MnFeGe (P6₃/mmc, #194), +0.5% biaxial strain in the (0001) plane | GGA-PBEsol | lattice strain perpendicular to the (0001) planes: -0.234 %
NaLiS₂ (P6₃/mmc, #194), -1.5% biaxial strain in the (0001) plane | GGA-PBEsol | lattice strain perpendicular to the (0001) planes: 0.779 %
1T-tantalum diselenide (P3̄m1, #164), -1% biaxial strain in the (0001) plane | PBE+D3(BJ) | lattice strain perpendicular to the (0001) planes: 0.560 %
HfNbCN (R3m), +4.5% biaxial strain in the (0001) plane | GGA-PBEsol | lattice strain perpendicular to the (0001) planes: -3.290 %
TiMo2PtS8 (P3m1), +2% biaxial strain in the (0001) plane | PBE+D3(BJ) | lattice strain perpendicular to the (0001) planes: -1.016 %
AlB2-type NbB2 (P6/mmm), +1.2% biaxial strain in the (0001) plane | GGA-PBEsol | lattice strain perpendicular to the (0001) planes: -0.941 %
WS2 (P63/mmc), +1.5% biaxial strain in the (0001) plane | PBE+D3(BJ) | lattice strain perpendicular to the (0001) planes: -0.472 %
sodium selenite (Na₂SeO₃) (P321, #150), +2.25% biaxial strain in the (0001) plane | GGA-PBEsol | lattice strain perpendicular to the (0001) planes: -1.183 %
PtTe (R3̄m, #166), +1% biaxial strain in the (0001) plane | PBE+D3(BJ) | lattice strain perpendicular to the (0001) planes: -1.245 %
Sr₂Pd₅Cd₅ (P6̄m2, #187), +2.4% biaxial strain in the (0001) plane | GGA-PBE | lattice strain perpendicular to the (0001) planes: -1.877 %
LuPdIn (P6̄2m, #189), +2% biaxial strain in the (0001) plane | r²SCAN | lattice strain perpendicular to the (0001) planes: -2.537 %
Ga₂AlAs₃ (P3m1, #156), +1.6% biaxial strain in the (0001) plane | GGA-PBEsol | lattice strain perpendicular to the (0001) planes: -0.798 %
MoSTe (P3̄m1, #164), -3% biaxial strain in the (0001) plane | PBE+D3(BJ) | lattice strain perpendicular to the (0001) planes: 1.242 %
Mg3CdZn2O6 (P3m1), +2% biaxial strain in the (0001) plane | GGA-PBE | lattice strain perpendicular to the (0001) planes: -2.169 %
MgZn₄O₅ (R3̄m, #166), -0.5% biaxial strain in the (0001) plane | r²SCAN | lattice strain perpendicular to the (0001) planes: 0.358 %
wurtzite aluminum nitride (P6₃mc, #186), +1.5% biaxial strain in the (0001) plane | r²SCAN | lattice strain perpendicular to the (0001) planes: -0.852 %